Simulation summary

Compound & Case & Method & Remark & Result \\
\hline
SiO$_2$ (amorphous, ordinary density, from bond switching) & one CO2 molecule, transition state at a single cell's bottleneck: centre to nearest atom of the empty glass 2.11 Å, ring composition 8 Si and 8 O, shortest guest–glass separation C···O 2.44 Å & r2SCAN+rVV10 & the glass is a bond-switching model & total Bader charge of the molecule -0.03 e; max. bond length (molecule) 1.170 Å; maximum displacement d$_{max}$ of any glass atom 0.49 Å; glass strain energy 0.52 eV \\
amorphous-phase AlN & one H2O molecule, site of lowest insertion energy in one supercell, nearest atom of the unperturbed glass 2.48 Å from its center, tightest contact H–N 1.62 Å, thermal motion neglected & r2SCAN+rVV10 & a learned potential made the glass; bonds of the glass change; for the intact gas, which may also react with the glass & total Bader charge of the molecule -0.19 e; max. bond length (molecule) 1.028 Å; maximum displacement d$_{max}$ of any glass atom 0.69 Å; glass strain energy 1.02 eV; strain energy still stored in the matrix after removal of the gas species 0.14 eV \\
organosilicate glass (SiCOH) with one methyl group to three Si (modelled as Si30C10O55H30) & one CH4 molecule, at one cell's lowest site, centred 2.52 Å from the nearest atom of the undisturbed glass, closest contact H to H 2.38 Å, at rest & r2SCAN+rVV10 & the glass is a bond-switching model & total Bader charge of the molecule 0.01 e; max. bond length (molecule) 1.093 Å; maximum displacement d$_{max}$ of any glass atom 0.41 Å; glass strain energy 0.02 eV \\
a-SiOₓ (x = 1.5, Si$_{44}$O$_{66}$ model) & one H2O molecule, site of lowest insertion energy in one supercell, nearest atom of the unperturbed glass 2.77 Å from its center, tightest contact H–O 1.92 Å, thermal motion neglected & r2SCAN+rVV10 & the glass is a bond-switching model & total Bader charge of the molecule 0.00 e; max. bond length (molecule) 0.971 Å; maximum displacement d$_{max}$ of any glass atom 0.05 Å; glass strain energy 0.04 eV \\
amorphous Si-O-C network in which 9% of the atoms are C and none are H (model stoichiometry Si$_{42}$C$_{10}$O$_{64}$) & one H2 molecule, site of lowest insertion energy in one supercell, nearest atom of the unperturbed glass 2.92 Å from its center, tightest contact H–O 2.63 Å, thermal motion neglected & r2SCAN+rVV10 & the glass is a bond-switching model & total Bader charge of the molecule 0.00 e; bond length r of the molecule 0.747 Å; maximum displacement d$_{max}$ of any glass atom 0.03 Å; glass strain energy 0.00 eV \\
organosilicate glass (SiCOH) with two methyl groups to three Si (modelled as Si27C18O45H54) & one N2 molecule, at one cell's lowest site, centred 3.12 Å from the nearest atom of the undisturbed glass, closest contact N to H 2.66 Å, at rest & r2SCAN+rVV10 & the glass is a bond-switching model & total Bader charge of the molecule -0.01 e; bond length r of the molecule 1.112 Å; maximum displacement d$_{max}$ of any glass atom 0.27 Å; glass strain energy 0.00 eV \\
amorphous-phase Si$_4$O$_5$N$_2$ & one HCl molecule, site of lowest insertion energy in one supercell, nearest atom of the unperturbed glass 3.09 Å from its center, tightest contact H–O 1.89 Å, thermal motion neglected & r2SCAN+rVV10 & a learned potential made the glass; for the intact gas, which may also react with the glass & total Bader charge of the molecule -0.01 e; bond length r of the molecule 1.298 Å; maximum displacement d$_{max}$ of any glass atom 0.06 Å; glass strain energy 0.03 eV \\
a-SiC:H (42 at.% H, Si$_{40}$C$_{44}$H$_{60}$) & one N2 molecule, TS structure at one cell's bottleneck, ring: 12 Si and 12 C, center to nearest atom of undisturbed glass: 1.37 Å, shortest contact: N–H 2.19 Å & r2SCAN+rVV10 & the glass is a bond-switching model & total Bader charge of the molecule -0.11 e; bond length r of the molecule 1.115 Å; maximum displacement d$_{max}$ of any glass atom 0.89 Å; glass strain energy 0.96 eV \\
amorphous-phase Al$_2$SiO$_5$ & one H2 molecule, site of lowest insertion energy in one supercell, nearest atom of the unperturbed glass 2.57 Å from its center, tightest contact H–O 2.38 Å, thermal motion neglected & r2SCAN+rVV10 & a learned potential made the glass & total Bader charge of the molecule 0.00 e; bond length r of the molecule 0.745 Å; maximum displacement d$_{max}$ of any glass atom 0.06 Å; glass strain energy 0.02 eV \\
organosilicate glass (SiCOH) with one methyl group to each Si (modelled as Si22C22O33H66) & one CO2 molecule, at one cell's bottleneck, centred 1.48 Å from the nearest atom of the undisturbed glass, closest contact O to H 2.48 Å, at the transition state & r2SCAN+rVV10 & the glass is a bond-switching model & total Bader charge of the molecule -0.04 e; max. bond length (molecule) 1.170 Å; maximum displacement d$_{max}$ of any glass atom 1.39 Å; glass strain energy 0.24 eV \\
amorphous-phase Ga$_2$O$_3$ & one H2O molecule, site of lowest insertion energy in one supercell, nearest atom of the unperturbed glass 2.24 Å from its center, tightest contact H–O 1.68 Å, thermal motion neglected & r2SCAN+rVV10 & a learned potential made the glass; for the intact gas, which may also react with the glass & total Bader charge of the molecule -0.03 e; max. bond length (molecule) 0.986 Å; maximum displacement d$_{max}$ of any glass atom 0.43 Å; glass strain energy 0.57 eV \\
Si$_{32}$C$_{16}$O$_{48}$H$_{32}$ model of organosilicate glass (SiCOH) in which one bridge in four is CH$_2$ & one HCl molecule, transition-state structure in one cell's limiting constriction, whose centre lies 1.45 Å from the nearest atom of the undistorted network, shortest contact 1.93 Å from guest H to host O & r2SCAN+rVV10 & the glass is a bond-switching model; what the saddle joins is unconfirmed; a lower path may be missing; the top is approximate, as no saddle converged & total Bader charge of the molecule 0.00 e; bond length r of the molecule 1.295 Å; maximum displacement d$_{max}$ of any glass atom 1.14 Å; glass strain energy 0.41 eV \\